Computed values

Q: What does r²SCAN+rVV10 give for Bi4GaSe7 (P-3m1)?
A: The density ρ is 7.309 g cm⁻³, the average nearest-neighbor distance is 2.848 angstrom, the cell length a is 4.110 angstrom, the c is 22.65 angstrom and the ⟨d_NN⟩ (Ga site, 6-fold coordination) is 2.785 angstrom.

Q: What does rVV10 give for RnF3 (P21/c) (on the lattice of XeF3)?
A: The calculated energy gap is 2.34 eV.

Q: What does DFT-r2SCAN give for Ti5Ni3Pd3Al (Imm2) (at 3 GPa)?
A: The cell length a is 4.115 angstrom, the b lattice parameter is 12.10 angstrom, the c is 6.741 angstrom, the density ρ is 7.535 g cm⁻³, the average nearest-neighbor distance is 2.566 angstrom and the shortest Al nearest-neighbour distance is 2.511 angstrom.

Task: estimate the rMS-RPBEl result for FeGaIn (Pmmm).
Answer: calculated energy gap 0.00 eV